First-principles data

1. otherwise unpassivated Si(001)-(2×1) with Ge in the topmost layer, reaction SiHCl2* → SiHCl* + Cl* (decomposition of an adsorbed fragment; the group's Cl moves to a surface Ge atom that is three or more bonds from its site, and its Si atom bonds to a surface Ge atom that is two bonds from its site) at the two atoms of one dimer (Ge-SiHCl2 and Ge-H), 2.36 nm² surface cell: r²SCAN+rVV10 (remark: a state with two lone dangling bonds may have a lower, spin-polarized form) d(Cl-Ge) of the new bond, product 2.19 Å, d(Si-Ge) of the new bond, product 2.43 Å